substitutional phosphorus impurity at the amorphous-Ti₀.₃₃Si₀.₆₇-on-Si contact (sample 2, atomic plane 2, Si site 4, first shell of 1 Ti and 4 Si) by a tunnelling model on HSE06+SOC → log10 of the specific contact resistivity in Ω·cm² -9.04
S diffusion along Si⁴⁺–O–Al in a-SiO₂ (Al on the Si⁴⁺ site, model A, bridge 3, ∠Si–O–Si = 123°) at ε = -2.1% and q = -1 by r²SCAN (CP2K, relaxed, cutoff ry: 1600, force limit: 0.015) → reaction energy of the hop 0.120 eV
Ga dopant occupying Si site 1 in layer 3 of an amorphous Ti₀.₅₀(Si,Ge)0.50 contact to Si₀.₅Ge₀.₅ (2 Ge and 2 Si nearest neighbors, sample 3) by r²SCAN (VASP, relaxed, cells: 2) → dopant segregation energy referenced to the bulk -0.45 eV, electron Schottky barrier shift ΔφBn 0.238 eV, excess volume introduced by the dopant -3.66 Å³
chemisorbed O on 1 ML Rh/Os(0001) strained by +1.6% by BEEF-vdW (Quantum ESPRESSO) → O adsorption energy at 1/4 ML coverage -1.74 eV, work function change at 1/4 ML 0.64 eV
O/Sc(0001) (ε = +0.7%) by RPA (GPAW, cutoff ev: 390) → O adsorption energy at 1/4 ML coverage -6.56 eV
Si⁰–Si³⁺–O pathway for silicon migration in model A of the Si(001)–SiO₂ interface (case 1: r_Si–Si = 2.39 Å, θ_Si–O–Si = 118°) by r²SCAN (VASP, relaxed, arrangements: 8, force limit: 0.02, mesh: 4) → defect formation energy relative to the atom in c-Si 3.59 eV
phosphorus dopant replacing germanium at site 3 of atomic plane 5 (coordinated by 3 Ge and 1 Si) at the interface between Si₀.₅Ge₀.₅ and amorphous Ti₀.₅₀(Si,Ge)0.50, sample 9 by r²SCAN → excess volume introduced by the dopant 0.692 Å³, E_res after dopant removal 0.00047 eV, absolute residual volume change after dopant removal 0.84 Å³
atomic oxygen on the Al monolayer supported on Ta(110) by r²SCAN (our DFT code, four layers) → O adsorption energy at 1/4 ML coverage -4.53 eV, out-of-plane O vibration frequency at 1/4 monolayer 345 cm⁻¹
substitutional gallium impurity at the amorphous-Ti₀.₅₀Si₀.₅₀-on-Si contact (sample 23, atomic plane 1, Si site 1, first shell of 1 Ti and 4 Si) by HSE06+SOC → dopant segregation energy referenced to the bulk -1.14 eV, electron Schottky barrier shift ΔφBn 0.118 eV
chemisorbed oxygen on two monolayers of Co on Ni(111) at +3% strain by the mean of r²SCAN and BEEF-vdW → O adsorption energy at 1/4 ML coverage -2.73 eV, ΔE_swap of the top two layers with O adsorbed 0.00 eV/atom
P hopping along Si²⁺-NH(for O)-Si³⁺ at a rough Si(001)/SiO2 interface (across 7: Si-O-Si 133°) by r²SCAN (CP2K, on a learned potential's structure) → migration barrier 0 eV
sodium diffusing along the Si²⁺-O-Si²⁺ bridge (site 15, bond angle 143°) in model B of the SiO₂/Si(001) interface with a net charge of +1 by HSE → reaction energy of the hop 0.000 eV
Ga for Si in plane 2 (site 3, with 4 Si as neighbours) at a contact of amorphous Zr0.50Si0.50 on Si, sample 1 by HSE06+SOC → dopant segregation energy referenced to the bulk -0.68 eV, electron Schottky barrier shift ΔφBn 0.319 eV
Sn dopant occupying Si site 2 in layer 3 of an amorphous Ti₀.₃₃(Si,Ge)0.67 contact to Si₀.₅Ge₀.₅ (1 Ge and 3 Si nearest neighbors, sample 4) by r²SCAN (VASP, relaxed, force limit: 0.01, spin orbit: False) → dopant segregation energy referenced to the bulk -0.14 eV, electron Schottky barrier shift ΔφBn 0.031 eV, excess volume introduced by the dopant 7.72 Å³
As migration along Se-Si¹⁺-O with Se on the Si⁰ site at the Si(110)/SiO₂ interface under -1.2% strain (model A, entry 27, Si-Si bond length 2.33 Å, Si-O-Si angle 143°) by HSE → defect formation energy relative to the atom in c-Si 1.08 eV, reaction energy of the hop 2.09 eV, migration barrier 2.19 eV
a Σ11(113) grain boundary in Cu with its tight atom taken out, in a 2-fold cell by r²SCAN (our DFT code, on a learned potential's structure, mesh ang: 45) → segregation energy normalized by the number of defects -0.0167 eV, γGB 1.222 J/m2